Computed values

Ru(0001), with a full layer of H in fcc hollows versus methylated amorphous SiO2 (a model of SiOCH), with 2.8 Si-CH3 and 1.4 OH per nm², initial uptake of bis(ethylcyclopentadienyl)ruthenium with no inhibitor, precursor at 10 Pa by transition-state theory on rev-vdW-DF2//r2SCAN+rVV10 (no better than guessing on published processes) (remark: this method missed its lab check on sticking probabilities; first steps on ideal surfaces, not a film's selectivity; one patch of a glass that a learned potential made; the limits are for a further step that takes 1 s or no time; the slab may have a lower form; this approach missed its lab check on selectivity; uptake on H-covered Ru may be too high; uptake on SiOCH may be too high) -> lower limit of log10 of the uptake rate on H-covered Ru over that on SiOCH (150 °C) 4.0, upper limit of log10 of the uptake rate on H-covered Ru over that on SiOCH (150 °C) 7.0